First-principles data

Formula & System & Theory & Hf-Ge bond length of the newly formed bond in the product [Å] \\
\hline
Ge(111), with one H on each top Ge atom & reaction Ge-H* + HfCl4 → Ge-HfCl3* + HCl (ligand exchange on a hydrogen-ended surface), 1.25 nm² cell & r2SCAN+rVV10 & 2.69 \\